DFT results

According to DFT (r2SCAN), monoclinic Ag2VO2(PO4) (space group C2/m) (remark: has imaginary modes) has a maximum imaginary frequency in the phonon spectrum (given as negative) of -10 cm^-1, a maximum phonon frequency of 1087 cm^-1 and a highest Γ-point LO phonon wavenumber of 1080 cm^-1. According to DFT (r2SCAN), monoclinic Ag5AuF6 (space group C2/m) (remark: has imaginary modes) has a maximum imaginary frequency in the phonon spectrum (given as negative) of -52 cm^-1, a maximum phonon frequency of 507 cm^-1 and a highest Γ-point LO phonon wavenumber of 507 cm^-1. At the r2SCAN+U level, monoclinic BaCuCoF6 (space group C2) (remark: has imaginary modes) shows a maximum imaginary frequency in the phonon spectrum (given as negative) of -38 cm^-1, a maximum phonon frequency of 511 cm^-1 and a highest Γ-point LO phonon wavenumber of 511 cm^-1. According to r2SCAN+U, monoclinic Ti2V2O7 (space group C2/m) (remark: has imaginary modes) has a maximum imaginary frequency in the phonon spectrum (given as negative) of -88 cm^-1, a maximum phonon frequency of 1016 cm^-1 and a highest Γ-point LO phonon wavenumber of 1016 cm^-1. According to r2SCAN+U, SrCoNbO5 (space group C2/c) (remark: has imaginary modes) has a maximum imaginary frequency in the phonon spectrum (given as negative) of -96 cm^-1 and a maximum phonon frequency of 871 cm^-1. At the DFT (r2SCAN) level, trigonal TmH3 (remark: has imaginary modes) shows a maximum imaginary frequency in the phonon spectrum (given as negative) of -279 cm^-1. At the DFT (r2SCAN) level, rhombohedral SrCa6O(PO4)4 (space group R-3m) (remark: has imaginary modes) shows a maximum imaginary frequency in the phonon spectrum (given as negative) of -74 cm^-1, a maximum phonon frequency of 1147 cm^-1 and a highest Γ-point LO phonon wavenumber of 1147 cm^-1. According to DFT (r2SCAN), ZrCuGa (space group P63/mmc) (remark: has imaginary modes) has a maximum imaginary frequency in the phonon spectrum (given as negative) of -124 cm^-1 and a maximum phonon frequency of 270 cm^-1.